Calculated properties

zirconium oxide (Zr3O) (R-3c), r²SCAN geometry | HSE06 + Boltzmann transport with a constant mean free path (remark: the same calculation in r2SCAN missed its lab check; so anisotropic that a polycrystal's value can lie far from the mean) | effective carrier density derived from the magnitude of the averaged Hall coefficient at 295 K 0.651 ×10²² cm⁻³ | μ_Hall/ℓ (T = 295 K, MFP ℓ in nm) 2.59 cm²/(V s)
the reaction Mo((CH3)3CN)2Cl2* + Zn(C2H5)* → Mo((CH3)3CN)2Cl* + Zn(C2H5)Cl* on Mo(110) | harmonic transition-state theory on rev-vdW-DF2 (remark: this method missed its lab check on barriers; the barrier may be far too high, as the path may not begin at the reactant's lowest pose; only an estimate, as no saddle converged; a reactant or product has no intact minimum) | log10 of the forward reaction rate per site in s⁻¹ at unit coverages and 200 °C 4.8 | log10 of the forward reaction rate per site in s⁻¹ at unit coverages and 300 °C 6.0 | log10 of the forward reaction rate per site in s⁻¹ at unit coverages and 400 °C 6.8